When Ba$_6$ZrS$_8$ in No. 225 is calculated with DFT (r2SCAN), the strain at the best match to Ge(001) that keeps its symmetry is 9.8 %, the smallest cell that fits Ge(001) within 2% is 80 Å², the strain at the best simple match to Ge(001) that keeps its symmetry is 9.8 % and the strain at the best simple match to Ge(001) is 9.8 %.